DFT results

Crystal; System; Theory; Remark; Result
bare (-111) surface of monoclinic ZrO2; "etch step *OH + *OH → *O + H2O(g) (H2O forming from OH and a neighbouring OH; once the site has reacted with 2 HBr), surface unit cell of 1.33 nm²"; r2SCAN+rVV10; "not checked against measurements; a better way to the gas may need less"; desorption energy of the product molecule 1.81 eV
hydroxyl-covered α-Al2O3(0001) surface bearing 15.3 bridging OH groups nm⁻²; reaction O-H* + SiMe3(NMe2) → O-SiMe3* + HNMe2 (first ligand exchange), surface cell area 1.37 nm²; ωB97M-V//r2SCAN+rVV10; "not checked against measurements; includes a rearrangement after desorption; the by-product is still bonded"; desorption energy E_des (gaseous product) -1.75 eV
hydroxylated β-Ga2O3(010) surface (5.8 terminal OH nm⁻², 5.8 bridging OH nm⁻²); "reaction O-H* + O-Sn(NMe2)3* → (O)2Sn(NMe2)2* + HNMe2 (later ligand exchange; following O-H* + Sn(NMe2)4 → O-Sn(NMe2)3* + HNMe2; the grafted Sn is bonded to one O and one OH of the surface), surface cell area 1.37 nm²"; RPBE//r2SCAN+rVV10; not checked against measurements; desorption energy E_des (gaseous product) 0.35 eV
clean amorphous HfO2 surface; "etch step *OH + *OH → *O + H2O(g) (H2O forming from OH and a neighbouring OH; once the site has reacted with 2 HBr), surface unit cell of 1.19 nm²"; rev-vdW-DF2//r2SCAN+rVV10; "not checked against measurements; one patch of a glass that a learned potential made"; desorption energy of the product molecule 1.09 eV
Re(0001) with 1.0×10¹⁴ Br/cm² on its terrace; etch step *ReBr2 + *Br → ReBr3(g) (the Re is an adatom, and takes Br from the terrace), surface unit cell of 1.05 nm²; RPBE//r2SCAN+rVV10; "not checked against measurements; the open-shell product is less sure"; "desorption energy of the product molecule 3.85 eV; energy cost of releasing the gaseous product from its lowest adsorbed form found 3.90 eV"
H-terminated Si(001)-(2×1) with nonrebonded SB steps; reaction H* + H* → H2(g) (recombinative desorption) at two neighbouring atoms of a step's edge (Ge-H and Ge-H), surface cell area 4.73 nm²; HSE06-D3(BJ)//r2SCAN+rVV10; "not checked against measurements; a state with two lone dangling bonds may have a lower, spin-polarized form; includes a rearrangement after desorption; its electronic state is in doubt"; desorption energy E_des (gaseous product) -0.06 eV
β-phase Si3N4(0001) with surface group densities of 6.0 nm⁻² (NH2) and 6.0 nm⁻² (NH); reaction N-H* + MoCl5 → N-MoCl4* + HCl (first ligand exchange), surface cell area 1.50 nm²; HSE06-D3(BJ)//r2SCAN+rVV10; "not checked against measurements; includes a rearrangement after desorption; other bonds change too"; desorption energy E_des (gaseous product) -0.87 eV
α-quartz SiO2(10-10) with 7.6 vicinal silanols per nm²; etch step (*O)3Si(OH) + HF(g) + NH3(g) → (*O)2SiF(OH) + *OH + NH3(g) (HF breaking the Si-O back bond, with NH3 as the proton's relay), 1.31 nm² supercell; r2SCAN+rVV10; "not checked against measurements; a better way to the gas may need less"; desorption energy E_des of the volatile product 0.55 eV
Ge(100) 2×1 with both atoms of every dimer bearing one Cl; "etch step (*Ge)GeCl3 + *Ge-Cl → *Ge-*Ge + GeCl4(g), where the two that stay were already bonded before the step (GeCl4 leaving, with a neighbour's Cl; once the site has reacted with 2 Cl2), surface unit cell of 1.28 nm²"; r2SCAN+rVV10; "this method missed its lab check on desorption; includes a rearrangement after desorption; includes the strain of a crowded layer"; desorption energy of the product molecule -0.11 eV
Si(100)-2×1 with the dangling bond of every dimer atom saturated by one Cl; "etch step (*Si)2(*SiCl)SiCl → the surface without it + SiCl2(g) (SiCl2 leaving, with its neighbour's Cl; biaxially strained by -2%), 1.14 nm² supercell"; r2SCAN+rVV10; "this method missed its lab check on desorption; for the first to leave a perfect terrace; the product is barely a minimum"; desorption energy E_des of the volatile product 0.49 eV
fluorinated (10-10)-oriented wurtzite ZnO, fluorine areal density 11.9×10¹⁴ cm⁻²; ligand transfer F* + Si(CH3)3(NMe2) → NMe2* + SiF(CH3)3, which hands NMe2 to a top Zn atom (originally bonded to 4 F and 1 O), surface unit cell of 1.34 nm²; r2SCAN+rVV10; "not checked against measurements; includes a rearrangement after desorption; its electronic state is in doubt; the path was followed in a higher electronic state; the surface is metastable, as it has a lower form"; desorption energy of the product molecule -0.35 eV
otherwise clean Si(001)-(2×1) with one subsurface P atom directly below the reaction site; reaction H* + H* → H2(g) (recombinative desorption) at neighbouring atoms of two dimers in one row (Si-H and Si-H), surface cell area 2.36 nm²; rev-vdW-DF2//r2SCAN+rVV10; "not checked against measurements; a bare dimer is flat rather than buckled in some state; includes a rearrangement after desorption"; desorption energy E_des (gaseous product) -0.50 eV
amorphous InGaZnO4 with 6.9 OH groups per square nanometer; "reaction O-H* + O-W(NtBu)2(NMe2)* → (O)2W(NtBu)2* + HNMe2 (later ligand exchange; following O-H* + W(NtBu)2(NMe2)2 → O-W(NtBu)2(NMe2)* + HNMe2; the grafted W is bonded to one O and one OH of the surface), surface cell area 1.16 nm²"; ωB97M-V//r2SCAN+rVV10; "not checked against measurements; includes a rearrangement after desorption; one patch of a glass that a learned potential made"; desorption energy E_des (gaseous product) -0.38 eV
Al(111) with 0.9×10¹⁴ H/cm² on its terrace; etch step *AlH + *H → AlH2(g) (the Al is an adatom, and takes H from the terrace), surface unit cell of 1.10 nm²; rev-vdW-DF2//r2SCAN+rVV10; "not checked against measurements; the open-shell product is less sure"; desorption energy of the product molecule 2.32 eV
otherwise clean Si(001)-2×1, with one C atom in the nearest like top site that isn't bonded to the site; reaction H* + H* → H2(g) (recombinative desorption) at neighbouring atoms of two dimers in one row (Si-H and Si-H), 2.36 nm² cell; rev-vdW-DF2//r2SCAN+rVV10; "not checked against measurements; a bare dimer is flat rather than buckled in some state; a state with two lone dangling bonds may have a lower, spin-polarized form; includes a rearrangement after desorption"; desorption energy E_des (gaseous product) -0.36 eV
otherwise clean Si(001)-2×1 with one As atom replacing the atom at the nearest equivalent top site not bonded to the site; reaction H* + H* → H2(g) (recombinative desorption) at neighbouring atoms of two dimers in one row (Si-H and Si-H), surface cell area 2.36 nm²; rev-vdW-DF2//r2SCAN+rVV10; "not checked against measurements; a bare dimer is flat rather than buckled in some state; includes a rearrangement after desorption"; desorption energy E_des (gaseous product) -0.38 eV